Q: What does SevenNet-l3i5 (machine-learned potential) give for the (010) surface of Nb6AsP5 (Imm2) (10.0 Å film)?
A: The E_surf is 2.43 J m⁻².

Task: estimate the BLYP result for the (001) facet of rock-salt LaSe (15.3 Å slab) (remark: doubtful: it includes the strain energy of another functional's geometry).
Answer: E_surf 0.34 J m⁻²

Task: estimate the GGA-PBE result for the (110) facet of RuSiV (#216) (4.0 Å slab) (remark: doubtful: it includes the strain energy of another functional's geometry).
Answer: E_surf 1.97 J m⁻²

Q: What does WC give for the (001) facet of BiPb (#225) (12.8 Å slab) (remark: doubtful: it includes the strain energy of another functional's geometry)?
A: The E_surf is 0.25 J m⁻².

Q: What does GGA-PBEsol give for the (100) facet of AlIn2N5Sc2 (#12) (4.6 Å slab)?
A: The E_surf is 2.46 J m⁻².

Task: estimate the vdW-DF-cx result for the (11-20) facet of CSTiZr (#160) (6.7 Å slab) (remark: doubtful: it includes the strain energy of another functional's geometry).
Answer: E_surf 2.46 J m⁻²

Task: estimate the MACE-MPA-0 (machine-learned potential) result for the (100) facet of IrNiSi2 (#31) (5.2 Å slab).
Answer: E_surf 1.90 J m⁻²

Task: estimate the GGA-PBEsol result for the (11-20) surface of Ge2STe (R3m) (6.0 Å film).
Answer: E_surf 0.40 J m⁻²

Q: What does LAK give for the (010) facet of Ga2InPSb2 (#44) (8.6 Å slab) (remark: doubtful: it includes the strain energy of another functional's geometry)?
A: The E_surf is 0.57 J m⁻².

Q: What does r²SCAN give for the (110) facet of ordered Na0.5Li0.5Cl (#123) (8.1 Å slab) (remark: doubtful: it includes the strain energy of another functional's geometry)?
A: The E_surf is 0.18 J m⁻².

Q: What does GGA-PBE give for the (100) facet of BiCuInZr (#129) (4.2 Å slab)?
A: The E_surf is 0.54 J m⁻².

Q: What does GGA-PBEsol give for the (100) surface of Ta2AsP (Imm2) (8.4 Å film)?
A: The E_surf is 2.74 J m⁻².

Task: estimate the GGA-PBE result for the (10-10) facet of Br3CdCs (#194) (13.7 Å slab).
Answer: E_surf 0.06 J m⁻²

Task: estimate the SevenNet-0 (machine-learned potential) result for the (010) facet of Cu5Ni (#12) (15.1 Å slab).
Answer: E_surf 1.54 J m⁻²

Task: estimate the PET-MAD-S 1.6 (machine-learned potential) result for the (001) facet of ordered Hf0.5Ti0.5O2 (#13) (7.7 Å slab).
Answer: E_surf 1.32 J m⁻²

Q: What does GGA-PBE give for the (010) facet of AuCuIn8 (#21) (12.2 Å slab)?
A: The E_surf is 0.39 J m⁻².

Task: estimate the GGA-PBEsol result for the (001) facet of MnP-type PdSi (9.1 Å slab).
Answer: E_surf 1.81 J m⁻²

Q: What does r²SCAN give for the (010) facet of alpha-F2Pb (#62) (9.6 Å slab) (remark: doubtful: it includes the strain energy of another functional's geometry)?
A: The E_surf is 0.41 J m⁻².

Task: estimate the GGA-PBEsol result for the (010) facet of α-GaHO2 (#62) (4.5 Å slab).
Answer: E_surf 1.25 J m⁻²

Q: What does WC give for the (0001) facet of hcp Ag (12.0 Å slab) (remark: doubtful: it includes the strain energy of another functional's geometry)?
A: The E_surf is 0.99 J m⁻².
Experiment gives Ag (Fm-3m) a mean surface energy of 1.14 J/m² (crystal-vapor).

Q: What does GGA-PBE give for the (11-20) facet of rosiaite-type O6PbSb2 (8.1 Å slab)?
A: The E_surf is 0.95 J m⁻².

Task: estimate the GGA-PBE result for the (001) facet of AsCuMg (#129) (12.5 Å slab) (remark: doubtful: it includes the strain energy of another functional's geometry).
Answer: E_surf 0.54 J m⁻²

Q: What does SevenNet-0 (machine-learned potential) give for the (100) facet of orthorhombic HfO3Sr (#62) (8.7 Å slab)?
A: The E_surf is 1.20 J m⁻².

Q: What does GGA-PBE give for the (11-20) facet of C2SiW (#156) (4.6 Å slab) (remark: doubtful: it includes the strain energy of another functional's geometry)?
A: The E_surf is 2.08 J m⁻².

Q: What does DFT-LDA give for the (100) surface of PtNiAl2 (I4/mmm) (4.1 Å film) (remark: doubtful: it includes the strain energy of another functional's geometry)?
A: The E_surf is 1.94 J m⁻².

Task: estimate the GGA-PBEsol result for the (001) facet of B1 NSc (9.0 Å slab) (remark: doubtful: it includes the strain energy of another functional's geometry).
Answer: E_surf 1.38 J m⁻²

Task: estimate the GGA-PBEsol result for the (111) surface of purple plague (AuAl2) (Fm-3m) (6.9 Å film).
Answer: E_surf 1.19 J m⁻²

Task: estimate the PET-MAD-S 1.6 (machine-learned potential) result for the (11-20) facet of RhRu (#187) (6.7 Å slab).
Answer: E_surf 3.05 J m⁻²

Task: estimate the PBEsol+D3(BJ) result for the (110) surface of Au (Fm-3m) (4.3 Å film) (remark: doubtful: it includes the strain energy of another functional's geometry).
Answer: E_surf 2.46 J m⁻²
In experiments on Au (Fm-3m), the mean surface energy is 1.39 J/m² (at melting point).

Task: estimate the PET-OMAD-S (machine-learned potential) result for the (100) facet of Ta2TiW3 (#10) (11.2 Å slab).
Answer: E_surf 3.23 J m⁻²

Task: estimate the GGA-PBEsol result for the (11-20) facet of ordered In0.5Ga0.5Sb (#156) (4.4 Å slab).
Answer: E_surf 0.38 J m⁻²

Q: What does MACE-MPA-0 (machine-learned potential) give for the (100) facet of ordered PdGe0.5Si0.5 (#31) (6.9 Å slab)?
A: The E_surf is 1.18 J m⁻².